Calculated properties

[HISS] dangling bond on a C atom bonded to three C, near the interface of SiO2 on diamond(111), 0.9 Å into the diamond from interface 2 (remark: one site in one model; the same calculation in HSE06 failed its lab check on Si and SiC): transition level above valence band of diamond (+1/0) = 0.13 eV, transition level above valence band of diamond (0/-1) = 3.74 eV